First-principles data

## Y3Pd12In (P4/mmm), tantalum-for-yttrium substitution (site 2 of 2), 1-in-6 replacement
r2SCAN results
lattice parameter along the a axis: 4.058 Å
c-axis lattice parameter: 16.13 Å
average bond length at the dopant site (12 nearest neighbors): 2.795 Å
volumetric strain based on volume per atom: -1.678 %

## Y6Al2C (Fm-3m)
N12 results
DOS near E_F (about ±0.2 eV): 0.690 states/eV per atom